r2SCAN+rVV10 run on CdZnSe2 (11-20) [P3m1, no. 156], CdZnSe2-terminated, with CdZnSe2 beneath finished: tensile surface stress τ averaged over in-plane directions = 0.5 N/m